Simulation summary

La2Pt3NiAl4 (P-4m2), neutral Pt vacancy (5-fold site), 30-atom cell, from the pure elements by HSE06 (remark: doubtful: it includes the strain energy of another functional's geometry) → formation energy 3.4 eV
(110)-oriented AlIn$_{4}$Ti$_{5}$ surface (P4/mmm), 8.3-Å-thick slab by SevenNet-l3i5 (machine-learned potential) → specific surface energy 1.1 J m-2
AlCuNb (I4mm) by LDA → density of electronic states g(E) within roughly 0.4 eV on either side of the Fermi level 0.412 states/eV per atom
ZnHgCd$_{2}$Te$_{4}$ (P-42m), Mn replacing Zn ($\mathrm{Mn_{Zn}}$), 1 of 4 replaced by HSE06 → theoretical largest E$_{g}$ near the Fermi energy 1.207 eV, theoretical E$_{gap}$ (HOMO-LUMO) 1.207 eV, cell spin magnetic moment 5 μ_B, maximum spin magnetic moment on a single atom 4.459 μ_B
Mg3Zn5S3O2SeTe2 (Pmm2) by r2SCAN (remark: doubtful: the cell and its end members may not have kept one structure) → ΔE$_{mix}$ vs. Pmm2 Zn$_{8}$S$_{3}$O$_{2}$SeTe$_{2}$ and Pmm2 Mg$_{8}$S$_{3}$O$_{2}$SeTe$_{2}$ -23.58 meV/atom
MnZrGe, slab cut parallel to the (001) plane, approximately 14 Å thick, indexed in the ordered unit cell, with Ta on the outermost Zr sites by SOGGA → theoretical band gap E$_{g}$ 0.0 eV
As$_{2}$S$_{2}$Se, isolated sheet by mBEEF → theoretical largest E$_{g}$ near the Fermi energy 2.491 eV, theoretical E$_{gap}$ (HOMO-LUMO) 2.491 eV
AgAuSc, slab cut parallel to the (100) plane, thickness ~9 Å, Zn replacing the outermost Ag atoms by r2SCAN → density of electronic states g(E) within roughly 0.2 eV on either side of the Fermi level 0.397 states/eV per atom
ScZrRh2 (P4/mmm) by r2SCAN → density of electronic states g(E) within roughly 0.4 eV on either side of the Fermi level 0.711 states/eV per atom
(010)-oriented Sn$_{4}$Au$_{2}$Pd surface (C2/m), 10.4-Å-thick slab by r2SCAN → E$_{vac}$ − E$_{F}$ 4.5 eV
Hf$_{2}$O (Pnnm) by r2SCAN → incompressibility 182 GPa
Zr2ScPt3Zn3 (Amm2) by PET-OMAD-S (machine-learned potential) → ΔE$_{f}$ -0.9 eV/atom
Fe5Al8 (I-43m), Mn substituting for Al (12-fold site), 1 in 16 by HSE12 → density of electronic states g(E) within roughly 0.4 eV on either side of the Fermi level 0.232 states/eV per atom, electron spin polarization in an energy window around E$_{F}$ -7.20 %, maximum spin magnetic moment on a single atom 3.368 μ_B
Pt$_{4}$MgCa$_{2}$Si$_{3}$ (P-4m2) by SG4 → density of electronic states g(E) within roughly 0.4 eV on either side of the Fermi level 0.515 states/eV per atom
Mg$_{2}$STe (I-42d) by LDA (remark: doubtful: it includes the strain energy of another functional's geometry) → ΔE$_{f}$ -1.2 eV/atom
Zr2Ir2CoNiAl2 (P-4m2) by optB88-vdW → density of electronic states g(E) within roughly 0.4 eV on either side of the Fermi level 0.586 states/eV per atom, electron spin polarization in an energy window around E$_{F}$ 9.86 %, maximum spin magnetic moment on a single atom 1.001 μ_B